Computed values

| compound | system | functional | remark | Gibbs energy of reaction at 25 °C [kJ/mol] |
|---|---|---|---|---|
| solution-phase reaction H2O2 + Si(OH)3(PH2) → H2O + Si(OH)3(OPH2) (solvent: water) | 1 M undissociated species in pure water, implicit solvent only | r²SCAN-D4/SMD//B3LYP-D4 | checked against only a few measurements | -391.5 |